Computed values

Crystal, Case, Functional, Remark, Result
a-HfO2 slab with 6.7 surface OH per nm², "reaction Hf(NMe2)4 → HfC8H24N4(H)* (in which the surface's O-H bond parts, with what it took from the surface in brackets; Hf(NMe2)4 = tetrakis(dimethylamido)hafnium) at a full inhibitor layer of butyl(dimethylamino)dimethylsilane (bound by SiMe2(nBu)(NMe2) + H* → SiC6H15* + C2H7N; 2.5 per nm²), less one molecule per cell,, 1.19 nm² cell", HSE06-D3(BJ)//r2SCAN+rVV10, not checked against measurements; one patch of a glass that a learned potential made, "ETS relative to the separated reactants -0.50 eV; ΔE‡ (from the adsorbed state) 0.15 eV; final-state energy with products adsorbed, relative to reactants at infinite separation -1.57 eV"
bare TiN(100) slab, "tricarbonyl(1,3-cyclohexadiene)ruthenium adsorbed on a full inhibitor layer of trimethoxy(propyl)silane (bound by Si(nPr)(OMe)3 → SiC5H13O2* + CH3O*; 1.7 per nm²), less one molecule per cell,, 1.78 nm² cell", transition-state theory on rev-vdW-DF2//r2SCAN+rVV10, not checked against measurements; with estimated vibrations, decadic logarithm of the molecular desorption rate constant in s⁻¹ at 150 °C 11.9